First-principles data

Compound  Symmetry  Case  Theory  Remark  ω_max(Γ) [cm⁻¹]
rhombohedral MgSe2Zn  R3m  biaxially strained by -0.75% in the (0001) plane  DFT-LDA  without LO-TO splitting  307
trigonal BN6Sc3Y2  P3m1  -  SevenNet-l3i5 (machine-learned potential)  without LO-TO splitting  657